Simulation summary

When the (110) facet of Cs2RbAsF6 [No. 225] (10.0 Å film) is calculated with PET-MAD-S 1.6+D3(BJ) (machine-learned potential), the γ_surf is 0.39 J/m^2.
When the (101) facet of Sc5Ag4Zn [No. 123] (6.6 Å film) is calculated with PBEsol, the γ_surf is 1.57 J/m^2.
We ran r2SCAN on the (100) facet of BaAuZn2Si [No. 107] (6.6 Å film) and found that its γ_surf is 0.85 J/m^2.
We ran mBEEF on the (100) facet of CuZrF6 [No. 12] (8.6 Å film) (remark: doubtful: it includes the strain energy of another functional's geometry) and found that its γ_surf is 0.66 J/m^2.
We ran MACE-MPA-0 (machine-learned potential) on the (110) facet of In6HgTe4 [No. 2] (8.1 Å film) and found that its γ_surf is 0.12 J/m^2.
We ran HSE06 on the (111) facet of Y2Ni6B [No. 225] (4.5 Å film) (remark: doubtful: it includes the strain energy of another functional's geometry) and found that its γ_surf is 1.40 J/m^2.
We ran r2SCAN on the (11-20) surface of K6AsBi [P-6m2] (14.9 Å film) and found that its γ_surf is 0.28 J/m^2.
We ran N12 on the (010) facet of Y3Ru2Ge4 [No. 12] (8.6 Å film) (remark: doubtful: it includes the strain energy of another functional's geometry) and found that its γ_surf is 1.65 J/m^2.
When the (001) facet of AuCuSeS3 [No. 11] (15.3 Å film) is calculated with PET-MAD-S 1.6 (machine-learned potential), the γ_surf is 0.21 J/m^2.
We ran r²SCAN+D3(BJ)-ATM on the (110) facet of Sc2InAlN4 [No. 123] (6.7 Å film) and found that its γ_surf is 1.23 J/m^2.
When the (010) facet of Cu2ZnSiS3Se [No. 8] (14.8 Å film) is calculated with r2SCAN, the γ_surf is 0.60 J/m^2.
When the (010) surface of Sc5S6 [C2/m] (16.3 Å film) is calculated with PBEsol, the γ_surf is 1.57 J/m^2.
We ran r²SCAN+SOC on the (110) facet of Pd3CuGa2 [No. 123] (4.4 Å film) (remark: doubtful: it includes the strain energy of another functional's geometry) and found that its γ_surf is 1.09 J/m^2.
We ran PET-OMat-S (machine-learned potential) on the (100) surface of Nb8Ni [I4/mmm] (19.1 Å film) and found that its γ_surf is 2.46 J/m^2.
We ran PBEsol+SOC on the (100) surface of BaCuGe3 [I4mm] (4.5 Å film) (remark: doubtful: it includes the strain energy of another functional's geometry) and found that its γ_surf is 0.76 J/m^2.
We ran r²SCAN+D4 on the (100) facet of K4AgCl5 [No. 79] (4.8 Å film) (remark: doubtful: it includes the strain energy of another functional's geometry) and found that its γ_surf is 0.24 J/m^2.